Compound & System & Theory & Remark & Result \\
\hline
clean NiSi(010) (Pnma setting, b the shortest axis) & C atom (bonded to 3 H and N; one of 8 alike) of intact adsorbed Zr(NMe2)4, areal coverage of 0.44 per square nanometer & r2SCAN ΔSCF on r2SCAN+rVV10 geometries & its lab check passed, but had no case like this; the thin slab distorts; the surface is metastable, as it has a lower form; partly dissociated, with a bond stretched by over 18%; a charge-transfer final state, so the main line may lie higher & core-level C 1s binding energy (from the Fermi level, calibrated to one measured line) 285.94 eV \\
bare β-Si3N4(0001) & C atom (bonded to 3 H and C; 3.3 Å above the adsorbate-free surface's top heavy atom; one of 5 alike) of intact adsorbed SiH2(NHtBu)2, coverage 0.67 per nm² & r2SCAN ΔSCF on r2SCAN+rVV10 geometries & its lab check passed, but had no case like this; the surface is metastable, as it has a lower form; partly dissociated, with a bond stretched by over 18%; at best metastable, as a reacted form is lower & core-level C 1s binding energy (from the vacuum level of the adsorbate-free surface, calibrated to one measured line) 290.54 eV \\
Si0.5Ge0.5(100)-(2×1), with one Cl on each dimer atom & C atom (in CH3; bonded to 3 H, and to Si of the surface) of reacted AlMe3 (split into C2H6AlCl (with Cl from the slab, on Cl) and CH3 (on Si)), coverage 0.82 per nm² & PBEsol ΔSCF on r2SCAN+rVV10 geometries & its lab check passed, but had no case like this; one random arrangement of the alloy; other products may be lower & core-level C 1s binding energy (from the vacuum level of the adsorbate-free surface, calibrated to one measured line) 289.16 eV \\
HfO$_{2}$ (amorphous, 6.7 surface OH per nm²) & C atom (in C4H10AlO; bonded to H, O and 2 C) of the adsorbed product of the step O-H* + AlMe2(OiPr) → O-AlMe(OiPr)* + CH4, areal coverage of 0.84 per square nanometer & r2SCAN ΔSCF on r2SCAN+rVV10 geometries & its lab check passed, but had no case like this; one small patch, and a learned potential made the glass; the product may have lower forms & core-level C 1s binding energy (from the vacuum level of the adsorbate-free surface, calibrated to one measured line) 291.09 eV \\